hexagonal tantalum mononitride (TaN) in No. 189, Br trapped at a vacancy of Ta, most stable Ta vacancy site, Br with 6 N and 1 Ta neighbors | r²SCAN+rVV10 on rescaled r²SCAN geometries (remark: not checked against measurements; the small cell strains the interstitial, raising its energy; includes the vacancy's move to another kind of site) | binding energy Eb between the vacancy and the Br interstitial (zero-point vibrations omitted, positive if binding is favourable) 5.15 eV | Eb(Br–vacancy) for interstitial Br (positive = bound, incl. r²SCAN ZPE) 5.17 eV
MoN in Pnma, Br trapped at a vacancy of N, Br next to 6 Mo and 8 N | r²SCAN (remark: not checked against measurements; the small cell strains the interstitial, raising its energy) | binding energy Eb between the vacancy and the Br interstitial (zero-point vibrations omitted, positive if binding is favourable) 4.06 eV | interstitial Br–vacancy binding energy including zero-point energy (positive = attractive) 4.05 eV